r2SCAN with HSE06 band edges run on rhombohedral Sc₆TeO₁₂ (R-3, No. 148), vacancy on the scandium sublattice (VSc), at the allowed chemical potentials that minimize its formation energy (remark: further charges may be stable) finished: defect formation energy at the valence band maximum (q = -3) = 11.11 eV
HSE06 run on ZnO, indium-magnesium pair (InZn–MgZn) (remark: shallow levels aren't counted) finished: stable charge state for all Fermi levels in the gap = 1 e
r2SCAN+rVV10 run on monoclinic InSbS (C2/m, No. 12), hole self-trapping (remark: no self-trapped carrier was found) finished: polaron binding energy = 0.00 eV
r2SCAN run on rhombohedral Sr₃ScRhO₆ (R-3c, No. 167), neutral vacancy on the strontium sublattice (VSr), Sr-rich growth conditions finished: formation energy without structural relaxation = 7.88 eV
r2SCAN+rVV10 run on hexagonal VS₂ (P-6m2, No. 187) finished: computed energy band gap of an isolated layer = 0.48 eV, computed lowest spin-allowed direct gap of the isolated layer = 0.80 eV
r2SCAN run on CaTi2O4-type MgAl₂O₄, (130) face, terminated by MgO over 2 O, from the bulk band edges finished: electron affinity (EA) = -0.31 eV
r2SCAN run on CaNiGe2 (Cmcm), (100) surface, ending in CaNiGe2 over CaNiGe2 finished: perpendicular relaxation of the outermost calcium atoms away from the slab's central plane = -0.12 Å, perpendicular relaxation of the outermost nickel atoms away from the slab's central plane = -0.12 Å
r2SCAN with HSE06 band edges run on Sc2S3 (Fddd), Zr on Sc's site, site 16g at 0.12 0.12 0.04, in the growth that favours it most (remark: further charges may be stable) finished: defect formation energy at the valence band maximum (q = +1) = -1.64 eV, defect formation energy at the valence band maximum (q = 0) = 0.33 eV
r2SCAN+rVV10 with HSE06 band edges run on orthorhombic SrYAuSe₃ (Pnma, No. 62), vacancy on the selenium sublattice (VSe), Wyckoff position 4c at (0.24, 0.25, 0.34) (remark: further charges may be stable) finished: transition level (0/2−) above Ev = 1.68 eV, transition level (0/2−) below Ec = 0.36 eV
HSE06 run on cubic NaPrTe₂ (Fd-3m, No. 227), (210) face, terminated by NaPrTe₂ over NaPrTe₂, from the bulk band edges (remark: 4f levels left out) finished: ionisation energy = 5.20 eV
r2SCAN run on cubic LaPt₄In (F-43m, No. 216), (111) face, terminated by 3 Pt over In finished: WF = 4.73 eV
r2SCAN+rVV10 run on orthorhombic CsAuTe (Pmma, No. 51), (001) face, terminated by CsTe over 2 Au, from the bulk band edges finished: electron affinity (EA) = 2.28 eV